Calculated properties

r2SCAN+U predicts that Ba3ZnMo2O9 [C2] has an electron mass (along b) of 0.78 m_e and an electron mass (at 27° from the normal to the ab plane) of 8.5 m_e.
r2SCAN+rVV10 shifted to the HSE06 gap predicts that Ba(SH)I [P63mc] has a refractive index at 589 nm (across c) of 1.91 and a refractive index at 589 nm (along c) of 1.88.